Simulation summary

Zr₃SiO₈ (space group P2/m, no. 10) (with the lattice vectors of Sn₃SiO₈) was studied in DFT (PBEsol), where its hole effective mass m_h* harmonically averaged over directions equals 2.035 m0.

Sc₂AlN₃ (space group I4̄m2, no. 119) was studied in vdW-DF-cx, where its hole effective mass m_h* harmonically averaged over directions equals 4.553 m0, its polycrystalline shear modulus in the Voigt-Reuss-Hill approximation equals 52.66 GPa, its Hill Young's modulus E_H equals 142.3 GPa, its elastic stiffness c11 equals 264.9 GPa and its elastic stiffness c12 equals 71.45 GPa.

HgBe₄Te₅ (space group I4̄, no. 82) was studied in DFT (PBE), where its hole effective mass m_h* harmonically averaged over directions equals 0.272 m0.

Within DFT (PBE), ScLuTa₂O₈ (space group P2, no. 3) (ε_[001] = -1.5%, uniaxial) (remark: doubtful) is found to have a hole effective mass m_h* harmonically averaged over directions of 2.148 m0.

Within DFT (PBE), HfZr₃Se₈ (space group P1, no. 1) is found to have a hole effective mass m_h* harmonically averaged over directions of 0.339 m0.

Tl₂CdTiTe₄ (space group I4̄2m, no. 121) was studied in GLLB-SC, where its hole effective mass m_h* harmonically averaged over directions equals 0.762 m0.

Within DFT (r2SCAN), WMo₃S₃Te₅ (space group Pm, no. 6) (-0.8% (001) biaxial strain) is found to have a hole effective mass m_h* harmonically averaged over directions of 2.113 m0.

Within r2SCAN+D3(BJ)-ATM, Mg₂Cd₂CaZnS₆ (space group Cm, no. 8) (remark: doubtful) is found to have a hole effective mass m_h* harmonically averaged over directions of 0.806 m0.